| Compound | Case | Method | Nearest-neighbour B–O distance, charge state -3 [angstrom] |
|---|---|---|---|
| monoclinic hafnium oxide | B interstitial | DFT (r2SCAN) | 1.42 |